{"formula": "orthorhombic MgSnPSb", "sg": "I2₁2₁2₁, no. 24", "xc": "DFT-r2SCAN", "formation energy [eV/atom]": -0.27}
{"formula": "BaMgYTaO6", "sg": "F-43m", "xc": "DFT-PBEsol", "formation energy [eV/atom]": -2.99}
{"formula": "Ti2Co3Ge", "sg": "P63/mmc", "xc": "DFT-r2SCAN", "remark": "doubtful: it includes the strain energy of another functional's geometry", "formation energy [eV/atom]": -0.38}
{"formula": "cubic VGa₄", "sg": "Im-3m, no. 229", "xc": "TM", "remark": "doubtful: it includes the strain energy of another functional's geometry", "formation energy [eV/atom]": -0.04}
{"formula": "tetragonal WPt₃", "sg": "P4/mmm, no. 123", "xc": "MACE-MPA-0 (machine-learned potential)", "formation energy [eV/atom]": -0.23}
{"formula": "orthorhombic Zr₂RuSi₂", "sg": "Immm, no. 71", "xc": "RPA@r²SCAN", "formation energy [eV/atom]": -0.89}
{"formula": "orthorhombic ZrS₅", "sg": "Cmcm, no. 63", "xc": "rev-vdW-DF2", "formation energy [eV/atom]": -0.85}
{"formula": "CdScAu", "sg": "P-62m", "xc": "DFT (LDA)", "remark": "doubtful: it includes the strain energy of another functional's geometry", "formation energy [eV/atom]": -0.62}